Crystal; Symmetry; System; Theory; Remark; Result
reaction H2* → 2 H* on Si-terminated PtSi(011) (axes b < a < c) precovered with 15.8 Si per nm²; -; surface cell area 1.58 nm²; rev-vdW-DF2; the search may have missed a lower arrangement of the layer; "transition-state H–H bond length for the bond being broken 0.93 Å; magnitude of the TS imaginary frequency with the slab atoms held fixed 598 1/cm; Bader charge on the adsorbate in the transition state (net) -0.24 e; E_ZPE(TS) − E_ZPE(IS) 0.00 eV"
gaseous Hf(CH2tBu)Cl3; -; name: trichloro(neopentyl)hafnium; G0W0@ωB97X-D3(BJ)//ωB97X-D3(BJ); not checked against measurements; "E_B of occupied level 7 (numbered from the HOMO, degenerate levels grouped) 13.2 eV; E_B of occupied level 8 (numbered from the HOMO, degenerate levels grouped) 13.2 eV; E_B of occupied level 9 (numbered from the HOMO, degenerate levels grouped) 13.8 eV; E_B of occupied level 10 (numbered from the HOMO, degenerate levels grouped) 14.1 eV; E_B of occupied level 11 (numbered from the HOMO, degenerate levels grouped) 14.5 eV; E_B of occupied level 12 (numbered from the HOMO, degenerate levels grouped) 15.5 eV"
perovskite-phase BaTiO₃ with Zn occupying 1 of the Ba sites in 8 formula units; -; P4mm, relaxed at zero stress, pseudocubic axes a ≤ b ≤ c, monodomain, mechanically clamped response at 0 K; r2SCAN+rVV10 with PBEsol's Born charges and ε∞; "this method missed its lab check; the cell is polar, so this may be a frozen ferroelectric's response"; "effective k value along b over ±1 MV/cm 114; field-induced polarization along b at 1 MV/cm 10.03 μC/cm²; energy storage density at 1 MV/cm along b 4.21 J/cm³"
zircon-type ZrSiO₄; -; Hᵢ-Y_Zr associate, charge -1, spin 1/2, about C1 symmetry, nucleus: O with 1 Si at 1.61 Å and 2 Zr at 2.16 to 2.20 Å, 2.16 Å from the atom with the most spin; PBEsol on HSE06 geometries; this charge is never the stable one; "isotropic ¹⁷O hyperfine constant A_iso 5.31 MHz; uniaxial hyperfine constant b of the oxygen-17 nucleus (A∥ = a + 2b) -1.07 MHz; Voronoi spin population of the atom 0.029 electrons"
hydroxylated monoclinic HfO2(-111), with 2.3 terminal OH and 2.3 bridging OH per nm²; -; "O atom (bonded to C and Ti; one of 2 alike) of intact adsorbed Ti(OiPr)4, coverage 0.57 per nm²"; r2SCAN ΔSCF on r2SCAN+rVV10 geometries; not checked against measurements; "core-electron binding-energy shift of O 1s relative to O bonded to C and Ti in Ti(OiPr)4 vapour -0.32 eV; initial-state part of the O 1s shift (relative to O bonded to C and Ti in gaseous Ti(OiPr)4) 0.67 eV; final-state (screening) part of the O 1s shift (relative to O bonded to C and Ti in gaseous Ti(OiPr)4) -0.99 eV"
amorphous Ga-Zn-O with Ga:Zn = 1:5; -; O atom (neighbours Ga at 1.88 Å (which has 4 O), Zn at 2.01 Å (4 O), Zn at 2.06 Å (4 O), Zn at 2.17 Å (4 O)), defect-free quenched configuration #1, spectral broadening 1 eV, measured ZnO peak used as the energy calibration standard; LAK with a full core hole on r2SCAN geometries; "such values missed their lab check; a learned potential made the glass"; "leading-edge position of the O K-edge XAS at σ_abs = 0.25 Mb 532.22 eV; centroid energy of the O K-edge absorption spectrum between 528 and 548 eV 538.39 eV; position of the 1st of 2 absorption peaks at the O K edge 534.2 eV; absorption peak position E_peak at the O K edge (peak 2 of 2) 537.4 eV"
reaction 4/3 Al(CH3CH(CH2)CH3)3(g) + 1/2 [RhCl(CO)2]2(g) → RhAl(s) + 1/3 AlCl3(g) + 4 CH3C(CH2)CH3(g) + 2 CO(g) + 2 H2(g); -; -; optB88-vdW//rev-vdW-DF2; this method missed its lab check, putting depositions too far uphill; "ΔE_rxn (electronic) 1.41 eV; ΔG_rxn (200 °C, each gas at 1 bar) -3.75 eV; ΔG_rxn (300 °C, each gas at 1 bar) -4.68 eV; ΔG_rxn (400 °C, each gas at 1 bar) -5.60 eV"
glassy GeSe; -; reaction Ge-Se + HCl → Ge-Cl + H-Se of one molecule with one Ge-Se bond, transition state for attack on a representative 2.4 Å Ge–Se bond, attacked Ge coordinated by 4 Se, leaving Se by 2 Ge at 98° to that bond; r2SCAN+rVV10; "a learned potential made the glass; the highest of 2 saddles; a higher saddle may lie on the way"; "net atomic charge on the attacked Ge (Bader) 0.99 e; Bader charge on the leaving Se atom -0.13 e; QTAIM charge of the molecule's Cl atom -0.65 e; QTAIM charge of the transferred H atom 0.01 e"
inward diffusion of N at the Al-terminated γ-TiAl(110) surface; -; indices of the four-atom cell, 1.5 N atoms/nm², from its most stable site on the surface to that up to 2.15 Å deep; RPBE on rescaled rev-vdW-DF2 geometries; not checked against measurements; overall activation energy (no ZPE) 1.63 eV
third intermediate in the aqueous cleavage of the Si-O bond of Si(OH)F2-OH by water; -; "3 further explicit waters, in pure water, associative path; at this point: adduct"; B3LYP-D4/C-PCM; -; length of the Si–O bond to the leaving group 1.847 Å
orthorhombic Al₆Re; Cmcm, orthorhombic; 0.2 atomic percent excess rhenium; r2SCAN + dilute-defect thermodynamics; "this method missed its lab check on diffusion in compounds; a lower path may exist; may depend on the cell's size"; Q_eff for a-axis diffusion via divacancies at 300 °C, E_f + E_m 6.95 eV
BN; F-43m; O on N's site next to a vacancy of B, charge 0, spin 1, about C3v symmetry, nucleus: N with 3 B at 1.51 to 1.52 Å, with the most spin, mean of 3 alike; HSE06; -; "principal component of A(¹⁴N) with the smallest absolute value 11.3 MHz; nitrogen-14 hyperfine interaction tensor eigenvalue with the middle absolute value 11.7 MHz; ¹⁴N HFC tensor principal value of greatest magnitude 54.8 MHz; core polarisation term of the ¹⁴N isotropic HFCC -14.3 MHz"
La,H-codoped polar orthorhombic ZrO₂ (Pca2₁) with La on 6.25% of cation sites and H on 3.12% of anion sites; -; fully relaxed at zero stress, one Zr₃₀La₂O₆₂H₂ special quasirandom structure, uniform switching path that exchanges the polar and spacer layers; LDA; "the same calculation in r2SCAN+rVV10 missed its lab check; real films switch at far lower fields"; "homogeneous-switching coercive field from the path's steepest slope, forward 9.1 MV/cm; intrinsic coercive field from the maximum slope of the switching path, backward 7.0 MV/cm"
clean cubic TaN(100) in a distorted geometry; -; Si atom (bonded to H and 3 Cl, and to Ta of the surface) of intact adsorbed SiHCl3, θ = 0.65 nm⁻²; r2SCAN ΔSCF on r2SCAN+rVV10 geometries; "its lab check passed, but had no case like this; the thin slab distorts; the surface is metastable, as it has a lower form; partly dissociated, with a bond stretched by over 18%; the slab is probably too thin, so it may be 0.4 eV off; at best metastable, as a reacted form is lower"; Si 2p3/2 core-level binding energy relative to E_F (calibrated against one experimental peak) 101.26 eV
SiOCH₃ on ZrSi₂(021) (axes c < a < b), Si termination; -; -; rev-vdW-DF2; -; "q_ads (Bader) -0.16 e; ΔΦ_ads at an area of 0.92 nm² per adsorbate -0.45 eV; top harmonic vibrational frequency of the adsorbed species 3024 1/cm"
cubic Cu (copper); Fm3̄m, cubic; decohesion at a (100) layer of selenium atoms substituting for copper, Se areal density 3.92 nm⁻², i.e. 1 per 4 in-plane primitive cells, uncharged cell, interlayer spacing 1.79 Å at the cut; r2SCAN; not checked against measurements; "rigid ΔW_sep per Se atom (doped minus pure crystal) -1.58 eV; ideal cleavage strength (rigid separation) 16.5 GPa; relative shift of the maximum traction from the pure-crystal value -30.0 %"
O vacancy with added 2 H near the interface of La-doped HfO2/SiO2 on Si(001); -; 0.2 Å into amorphous HfO₂ from interface 2, the first SiO₂/HfO₂ interface; r2SCAN; "one site in one model; the same calculation in HSE06 missed its lab check"; +2/0 trap level above the silicon valence band edge 0.59 eV
bare tetragonal SrTiO3(001), SrO-ended; -; recoil ejection of Sr from the surface, kick along the outward normal to the Sr atom, which has 8 Sr-O bonds to the surface and lies 0.19 Å below the highest atom, 1.21 nm² cell at 0 K; r2SCAN+rVV10 on r2SCAN geometries; not checked against measurements; ΔE for removal of neutral Sr to infinity (all atoms frozen) 11.33 eV
amorphous In-Zn oxide (In:Zn = 1:3); -; "O atom (neighbours Zn at 1.87 Å (which has 3 O), Zn at 2.02 Å (4 O), Zn at 2.08 Å (4 O), In at 2.26 Å (5 O); 1.49 Å from the defect) at an O vacancy (charge +2; the missing O was bonded to 1 In and 3 Zn; nearest metals Zn at 2.1 Å, Zn at 2.1 Å, In at 2.5 Å, Zn at 2.8 Å and In at 3.3 Å), 1 eV broadening, energy scale calibrated to ZnO's measured peak"; r2SCAN with half a core hole; "not checked against measurements; a learned potential made the glass"; "O K-edge absorption cross section at the 1st of 4 peaks 1.42 Mb; cross section at the 2nd of 4 maxima in the O K-edge NEXAFS 0.98 Mb; O K-edge XANES peak cross-section (peak 3 of 4) 0.53 Mb; maximum cross-section of the 4th of 4 peaks in the O K-edge absorption spectrum 0.60 Mb"
4H-silicon carbide; -; Fᵢ-Si_C associate, quasi-cubic C site, spin moment 0 μB in charge state +3 and 1 μB in charge state +2; r2SCAN; "one charge is never the lowest (negative U); from an extrapolated curve; such values missed their lab check"; "Franck–Condon shift d_FC in charge state +2, from the geometry of charge state +3 1.37 eV; HR factor, q = +2, starting at the q = +3 geometry 36"
Sn diffusion along the coincidence interface of Cu(111) with N-terminated WC-type TaN(0001); -; matched at 4:3 surface cells, rotated by 30°, TaN strained by -0.6% and -0.6%; r2SCAN; "this method missed its lab check; an idealized interface"; "total activation energy for diffusion along [1̄01] 1.01 eV; total activation energy for diffusion along [12̄1] 1.01 eV; activation energy in the easiest direction minus the bulk value -0.66 eV; E_a,gb(min) − E_a,bulk + ΔE_seg -0.60 eV"
wurtzite aluminum nitride; P6₃mc, hexagonal; Auᵢ, defect charge of +1; PBEsol; -; "shortest Au–N interatomic distance 1.96 Å; interatomic distance r_Au–N (2nd nearest N) 2.08 Å; shortest Au–Al interatomic distance 2.24 Å; interatomic distance r_Au–Al (2nd nearest Al) 2.37 Å"
In-Ga-Zn oxide (amorphous, 10:1:1 metal atomic ratio); -; "O atom (bonded to 3 In; 3.49 Å from the defect) at an O vacancy (charge +2; the missing O was bonded to 4 In; nearest metals In at 2.2 Å, In at 2.4 Å, In at 2.7 Å, In at 2.8 Å and In at 3.5 Å)"; HSE06 on r2SCAN geometries; "such values missed their lab check; a learned potential made the glass"; ¹⁷O quadrupolar coupling constant C_Q 5.73 MHz
gas-phase ligand exchange Mo((CH3)3CN)2(N(CH3)2)2 + SiH2Cl2 → MoH((CH3)3CN)2(N(CH3)2) + SiHCl2N(CH3)2; -; -; ωB97X-D3(BJ); -; "length of the new molybdenum–hydrogen bond in the first reaction product 1.72 Å; Mayer bond order of the new Mo-H bond in the first product 0.90; Hirshfeld stockholder charge on the first product's molybdenum atom 0.65 e; new Si–N bond length in the second product 1.69 Å; Mayer bond index for the Si-N bond formed in the second product 1.24; q(Si) (Hirshfeld, second product) 0.37 e"